Computed values

When an O atom (bonded to 1 In, 1 Ga and 1 Zn; 3.10 Å from the defect) at an O vacancy (charge 0; the missing O was bonded to 2 In and 1 Ga; nearest metals In at 2.4 Å, In at 2.5 Å, Ga at 3.1 Å, Ga at 3.4 Å and In at 3.5 Å) in amorphous InGaZnO4 of low density (5.24 g/cm³) is calculated with LAK on r2SCAN geometries (remark: such values missed their lab check; a learned potential made the glass), the ¹⁷O QCC (C_Q) is 5.01 MHz.